compound & case & functional & remark & ¹⁷O quadrupolar coupling constant C_Q [MHz] \\
\hline
amorphous InGaZnO4 of low density (4.75 g/cm³) & O atom (bonded to 1 Ga and 2 Zn; 2.88 Å from the defect) at an O vacancy holding two H (charge +2; as one H on metal and a hydroxyl; the missing O was bonded to 2 In and 1 Ga; nearest metals Ga at 1.7 Å, In at 2.0 Å, In at 2.4 Å, Ga at 3.3 Å and Zn at 3.8 Å) & LAK on r2SCAN geometries & such values missed their lab check; a learned potential made the glass & 4.14 \\